With r²SCAN, we obtain for hexagonal MnNd4OSe6 [P63mc, hexagonal] an electrons per atom (filled shells, Se 4p) of 4.7 and a band centre from the valence band top (filled shells, Se 4p) of -2.20 eV.